DFT (PBE) predicts that the (001) face of MnS₂ [No. 205] (d_slab = 11.0 Å) has a WF of 4.88 eV.